Computed values

1. In2Al3AsP4 [No. 160], (0001) biaxial strain, ε = -0.8%: DFT (PBEsol) electron effective mass 0.34 m_0
2. Hg2Cd2S2TeSe [No. 8], Cm-ordered: Stillinger-Weber (force field) G_Hill 24.42 GPa, VRH Young's modulus 63.78 GPa, highest Γ-point phonon frequency of the simulation cell 355.5 cm-1, ΔE vs. R3m order -19.48 meV/atom, Hill-averaged Poisson ratio 0.306, isotropic aggregate V_P 3.605 km/s
3. MnFePtNi [No. 47], external pressure of 1.5 GPa: DFT (PBEsol) average volume per atom 12.2 Å³ per atom
4. Ga6AsP5 [No. 21]: r2SCAN meta-GGA calculated minimum direct band gap 1.806 eV